First-principles data

r²SCAN gives CuPN2 [I-42d] a largest electro-optic tensor element r$_{ij}$ of 1.54 pm/V, a maximum electro-optic figure of merit n³r of 23.1 pm/V and a largest n³r divided by the dielectric constant along the field of 2.24 pm/V.

HSE06 with spin–orbit coupling gives electrons as charge carriers in rhombohedral Zr$_7$Ba$_2$O$_{16}$ [R-3] a thermopower at 300 K for a doping level of 1e+18 cm⁻³ of -667 μV/K, a thermopower at 300 K for a doping level of 1e+19 cm⁻³ of -468 μV/K, a thermopower at 300 K for a doping level of 1e+20 cm⁻³ of -270 μV/K and a thermopower at 300 K for a doping level of 1e+21 cm⁻³ of -76 μV/K.

r²SCAN gives orthorhombic Sm$_2$BaO$_4$ [Pnma] (at a temperature of 300 K) a phonon frequency at 50% of cumulative κ$_{lat}$ (grain size 100 nm) of 71 1/cm and a phonon frequency at 90% of cumulative κ$_{lat}$ (grain size 100 nm) of 145 1/cm.

HSE06 with spin–orbit coupling gives orthorhombic Ba$_5$Sb$_4$ [Cmce] a relaxation-time-normalized electrical conductivity of the undoped crystal at 600 K of 0.014 ×10¹⁸ per Ω m s and a relaxation-time-normalized electrical conductivity of the undoped crystal at 900 K of 0.19 ×10¹⁸ per Ω m s.